compound; symmetry; method; volume [Å^3/atom]
ScPd5Se; P4/mmm; r2SCAN; 16.4
Fe2Pd6Ga; Fmmm; r2SCAN; 14.4